Computed values

Formula & Space group & System & Method & Result \\
\hline
cobalt nickel silicide CoNiSi$_{4}$ & P4/mmm, no. 123 & biaxially strained by +2% in the (001) plane & PBEsol & atomic volume 13 A^3/atom \\
SnSi$_{2}$O$_{6}$ & C2, no. 5 & - & HSEsol & calculated min. direct gap 5.214 eV \\